Q: What does DFT-PBEsol give for Mo at the Σ5 (210)[001] symmetric tilt grain boundary in bcc W (one solute atom per 0.90 nm²) (remark: the same calculation in r2SCAN missed its lab check)?
A: The segregation energy at the preferred site with respect to the substitutional position in bulk W (negative = exothermic) is -0.21 eV.